DFT results

A (001)-oriented surface of monoclinic Ba2Mn(AsO4)2 [P21/c] was studied in r²SCAN+U, where its cation-site H2O adsorption energy equals -0.89 eV, its cation-site NH3 adsorption energy equals -0.71 eV and its H2O adsorption energy minus NH3 adsorption energy on a metal/metalloid cation equals -0.18 eV.
Interstitial Li in AgHg2AlS4 [I-42m] was studied in a hydrogen-like model (on r²SCAN's band mass) (remark: a hydrogen-like estimate), where its donor CTL below the CB minimum equals 0.01 eV and its ionisation energy of the defect's deepest level with respect to the closer band edge equals 0.01 eV.
Within r²SCAN+rVV10, Co2Ir [Cm] is found to have a net magnetic moment μ of 1.44 μ_B/atom.
Within r²SCAN+rVV10, orthorhombic Ba5Tl2I2 [Cmce] is found to have a V/N of 43.4 Å3/atom.
Within r²SCAN's harmonic phonons, 2H-MoS2 [P63/mmc] is found to have a band gap shift due to zero-point motion in a fixed cell, with phonons from r2SCAN of -42 meV and a fixed-cell band-gap renormalisation at room temperature using r2SCAN phonons of -78 meV.
rhombohedral NaCrSe2 [R-3m] was studied in r²SCAN+rVV10, where its K0 equals 56 GPa.
The (101) surface of CuRhSnS4 [P4122] was studied in r²SCAN, where its E_surf equals 0.72 J m⁻².
rhombohedral ordered Mg0.5Cd0.5O [R-3m] was studied in G0W0 with the Bethe-Salpeter equation (from r²SCAN) (remark: estimated for the indirect exciton, with the direct one at 3.70 eV), where its calculated optical band gap (G0W0-BSE) equals 3.16 eV.
Within r²SCAN, Mg3Ag6Ga [P21/m] is found to have an enthalpy of formation of -0.13 eV atom⁻¹.
A neutral Nb vacancy in Cd2Nb2O7 [Fd-3m] was studied in r²SCAN, where its net magnetic moment of the vacancy supercell relative to the pristine supercell equals 1 μ_B.
Within BEEF-vdW, orthorhombic La3Ni2Cu3 [Cmcm] is found to have a V/N of 22.0 Å3/atom.
Within r²SCAN, rhombohedral CaMgS2 [R-3m] is found to have a net magnetic moment μ of 0.00 μ_B/atom.